DFT results

Al2Pd4Y3 (C2/m, monoclinic)
functional: r2SCAN meta-GGA
D(EF): 0.54 per eV per atom

In3AgPd2La3 (P-62m, hexagonal)
functional: r2SCAN meta-GGA
D(EF): 0.58 per eV per atom

CoNi2Pd6 (Fmmm)
functional: r2SCAN meta-GGA
D(EF): 0.79 per eV per atom

Cu2Pt9Mo (P4/mmm, tetragonal)
functional: r2SCAN meta-GGA
D(EF): 0.97 per eV per atom

MnPd5Al2 (I4/mmm)
functional: r2SCAN meta-GGA
D(EF): 0.33 per eV per atom

Fe3S8 (R-3)
functional: r2SCAN meta-GGA
D(EF): 0.12 per eV per atom

GaZnAg2Ca (Imm2, orthorhombic)
functional: r2SCAN meta-GGA
D(EF): 0.38 per eV per atom

PtRuMnHf (F-43m, cubic)
functional: r2SCAN meta-GGA
D(EF): 0.23 per eV per atom

Pd3Ge (I4/mcm, tetragonal)
functional: r2SCAN meta-GGA
D(EF): 0.15 per eV per atom

Bi16Te3 (R-3m, rhombohedral)
functional: r2SCAN+rVV10
D(EF): 0.063 per eV per atom

Sc4AsTeSe2 (P2/m, monoclinic)
functional: r2SCAN meta-GGA
D(EF): 0.50 per eV per atom

Zr6BAs2 (P-62m, hexagonal)
functional: r2SCAN meta-GGA
D(EF): 0.24 per eV per atom

Zn2PdRhMg2Li2 (P-4m2, tetragonal)
functional: r2SCAN meta-GGA
D(EF): 0.34 per eV per atom

Ta2PtS5 (Cmcm)
functional: r2SCAN+rVV10
D(EF): 0.10 per eV per atom

Ga3Ru2Mg3 (P-62m, hexagonal)
functional: r2SCAN meta-GGA
D(EF): 0.50 per eV per atom

ZnPt3 (I4/mmm, tetragonal)
functional: r2SCAN meta-GGA
D(EF): 0.69 per eV per atom

Fe2LaBa2O7 (I4/mmm, tetragonal)
functional: r2SCAN+U
D(EF): 0.072 per eV per atom

Pt5Pd4Rh (P4/mmm, tetragonal)
functional: r2SCAN meta-GGA
D(EF): 1.46 per eV per atom

U2PaNa3Te6 (C2/m, monoclinic)
functional: r2SCAN+rVV10
D(EF): 0.27 per eV per atom

RhRuSc2 (Fm-3m, cubic)
functional: r2SCAN meta-GGA
D(EF): 0.47 per eV per atom

Au3Ba6Ge (P21/m, monoclinic)
functional: r2SCAN meta-GGA
D(EF): 0.66 per eV per atom

Nb5Ta2 (R-3m, rhombohedral)
functional: r2SCAN meta-GGA
D(EF): 1.35 per eV per atom

CrAlAsO6 (P-31c, trigonal)
functional: r2SCAN+U
D(EF): 0.22 per eV per atom

Mn3LiRb4Br12 (Im-3m, cubic)
functional: r2SCAN+U+rVV10
D(EF): 0.22 per eV per atom

CuPt3Co2 (P4/mmm, tetragonal)
functional: r2SCAN meta-GGA
D(EF): 0.66 per eV per atom

Sn3Ag8 (C2/m, monoclinic)
functional: r2SCAN meta-GGA
D(EF): 0.32 per eV per atom

Al5Cu5Eu2 (Pmmm, orthorhombic)
functional: r2SCAN meta-GGA
D(EF): 0.58 per eV per atom

CoSc3Ge3 (C2/m, monoclinic)
functional: r2SCAN meta-GGA
D(EF): 0.43 per eV per atom

Ti5Ge2Sb (I4/mcm, tetragonal)
functional: r2SCAN meta-GGA
D(EF): 0.93 per eV per atom

Y12Cu5Al (Immm)
functional: r2SCAN meta-GGA
D(EF): 0.78 per eV per atom

SnNi2Ca2 (C2/c, monoclinic)
functional: r2SCAN meta-GGA
D(EF): 0.73 per eV per atom

Mn4SrSb12 (Im-3, cubic)
functional: r2SCAN meta-GGA
D(EF): 0.42 per eV per atom